First-principles data

Within r2SCAN meta-GGA, thallium copper gallium selenide (Tl₂Cu₃GaSe₄) (C222, No. 21) is found to have an electronic contribution to the dielectric constant from r2SCAN of 11.55.
Within r2SCAN meta-GGA, HfZr2N4 (Cmcm) is found to have an electronic contribution to the dielectric constant from r2SCAN of 11.14.
Within r2SCAN meta-GGA, wolframite-type ScTaO4 (P2/c) is found to have an electronic contribution to the dielectric constant from r2SCAN of 4.66.
Within r2SCAN meta-GGA, holmium tin iodide (Ho₂SnI₂) (R3̄m, No. 166) is found to have an electronic contribution to the dielectric constant from r2SCAN of 13.19.
Within r2SCAN meta-GGA, B1 calcium polonide is found to have an electronic contribution to the dielectric constant from r2SCAN of 6.84.
scandium titanium oxide (Sc₄Ti₃O₁₂) (P1̄, No. 2) was studied in r2SCAN meta-GGA, where its electronic contribution to the dielectric constant from r2SCAN equals 5.36.
Within r2SCAN meta-GGA, Cu₂GaBSe₄ (I4̄, No. 82) is found to have an electronic contribution to the dielectric constant from r2SCAN of 8.99.
Within r2SCAN meta-GGA, BaO2 (Pa-3) is found to have an electronic contribution to the dielectric constant from r2SCAN of 3.25.
Within r2SCAN meta-GGA, strontium calcium tungsten nitride (SrCa₂WN₄) (Pbca, No. 61) is found to have an electronic contribution to the dielectric constant from r2SCAN of 4.86.
icosahedral boron arsenide (B₆As) was studied in r2SCAN meta-GGA, where its electronic contribution to the dielectric constant from r2SCAN equals 7.41.
Within r2SCAN meta-GGA, silver zinc indium selenide (AgZn₂InSe₄) (I4̄2m, No. 121) is found to have an electronic contribution to the dielectric constant from r2SCAN of 7.29.
Within r2SCAN meta-GGA, scheelite-type neodymium arsenate is found to have an electronic contribution to the dielectric constant from r2SCAN of 3.70.
barium metatantalate (Pbam, No. 55) was studied in r2SCAN meta-GGA, where its electronic contribution to the dielectric constant from r2SCAN equals 4.51.
BaTe₂O₆ (Cmcm, No. 63) was studied in r2SCAN meta-GGA, where its electronic contribution to the dielectric constant from r2SCAN equals 4.19.
AgAl₃As₂Te₂ (Fmm2, No. 42) was studied in r2SCAN meta-GGA, where its electronic contribution to the dielectric constant from r2SCAN equals 8.65.
Ag2CdSiTe4 (I-42m) was studied in r2SCAN meta-GGA, where its electronic contribution to the dielectric constant from r2SCAN equals 9.36.
Within r2SCAN meta-GGA, magnesium platinum fluoride (MgPtF₆) (Fm3̄m, No. 225) is found to have an electronic contribution to the dielectric constant from r2SCAN of 2.22.
Al₂CS (P3̄m1, No. 164) was studied in r2SCAN meta-GGA, where its electronic contribution to the dielectric constant from r2SCAN equals 5.35.
strontium zinc sulfide (Sr₂ZnS₃) (Pnma, No. 62) was studied in r2SCAN meta-GGA, where its electronic contribution to the dielectric constant from r2SCAN equals 4.89.
Within r2SCAN meta-GGA, silver cadmium aluminum telluride (AgCd₂AlTe₄) (I4̄2m, No. 121) is found to have an electronic contribution to the dielectric constant from r2SCAN of 7.53.
Within r2SCAN meta-GGA, diopside (calcium magnesium metasilicate) is found to have an electronic contribution to the dielectric constant from r2SCAN of 2.85.
thallium lead zirconium selenide (Tl₂PbZrSe₄) (C2/c, No. 15) was studied in r2SCAN meta-GGA, where its electronic contribution to the dielectric constant from r2SCAN equals 10.58.
hexagonal lithium peroxide (P6₃/mmc, No. 194) was studied in r2SCAN meta-GGA, where its electronic contribution to the dielectric constant from r2SCAN equals 2.88.
Within r2SCAN meta-GGA, yttrium nickel antimonide (YNiSb) (F4̄3m, No. 216) is found to have an electronic contribution to the dielectric constant from r2SCAN of 16.70.
CdAlSbS (Pmn2₁, No. 31) was studied in r2SCAN meta-GGA, where its electronic contribution to the dielectric constant from r2SCAN equals 7.75.
Within r2SCAN meta-GGA, magnesium molybdenum oxide (Mg₃MoO₆) (R3, No. 146) is found to have an electronic contribution to the dielectric constant from r2SCAN of 4.25.
Within r2SCAN meta-GGA, cubic potassium perchlorate (F4̄3m, No. 216) is found to have an electronic contribution to the dielectric constant from r2SCAN of 2.04.
silver tetracyanoborate (P4̄3m, No. 215) was studied in r2SCAN meta-GGA, where its electronic contribution to the dielectric constant from r2SCAN equals 2.44.
RhAsS (P2₁3, No. 198) was studied in r2SCAN meta-GGA, where its electronic contribution to the dielectric constant from r2SCAN equals 16.81.
dimagnesium carbide (Fm3̄m, No. 225) was studied in r2SCAN meta-GGA, where its electronic contribution to the dielectric constant from r2SCAN equals 7.74.
Within r2SCAN meta-GGA, InSiTe3 (P-31m) is found to have an electronic contribution to the dielectric constant from r2SCAN of 11.01.
mercury cadmium sulfide (HgCd₂S₃) (Cc, No. 9) was studied in r2SCAN meta-GGA, where its electronic contribution to the dielectric constant from r2SCAN equals 6.54.